DFT results

formula  symmetry  system  theory  remark  surface energy σ [J/m²]
Hf₄C₃N  Pm3̄m, no. 221  (100) face  DFT (r2SCAN)  -  1.79
Rb4BaF5  I4/m  (310) surface  DFT (r2SCAN)  -  0.18
Hf2TaMn3  P63/mmc  (11-22) surface  DFT (r2SCAN)  -  2.21
Cu₂ZnSnTe₃Se  Cm, no. 8  (010) face  r2SCAN+rVV10  -  0.51
MnFe₈  I4/mmm, no. 139  (631) face  DFT (r2SCAN)  -  2.53
Al₂AsP  P4̄m2, no. 115  (100) face  DFT (r2SCAN)  -  0.94
Mg₂Ge₂SbP₃  C2, no. 5  (001) face  DFT (r2SCAN)  may be polar  0.80
MnSbSe₂Cl  C2/m, no. 12  (101̄) face  DFT (r2SCAN)  -  0.18
Ni₃PtGa₄  R3, no. 146  (31̄2̄1) face, treated as non-magnetic  DFT (r2SCAN)  -  1.52
NaAu₂Ga  Pnma, no. 62  (301) face  DFT (r2SCAN)  -  0.63
TmTaB₄  Pbam, no. 55  (110) face  DFT (r2SCAN)  -  2.70
CaSi₂O₅  Pbam, no. 55  (201) face  DFT (r2SCAN)  -  0.75
Ag₂CdSiO₄  I4̄, no. 82  (101) face, different surface termination  DFT (r2SCAN)  may be polar  0.71
Y₂GeO₅  C2/c, no. 15  (111̄) face  r2SCAN+rVV10  -  1.36
Tl₂Cu₂SnTe₄  Fmm2, no. 42  (100) face  r2SCAN+rVV10  perhaps lowered by a distortion  0.34
Cu₂CdSnSe₃S  Cm, no. 8  (001) face  r2SCAN+rVV10  -  0.42